With SCAN, we obtain for Bi1 K2 Pb1 Sb1 (space group Ima2, no. 46) (remark: doubtful: it includes the strain energy of another functional's geometry) a formation energy referenced to the Ibam phases of K$_{2}$PbSb$_{2}$ and K$_{2}$PbBi$_{2}$ of 1.155 meV/atom.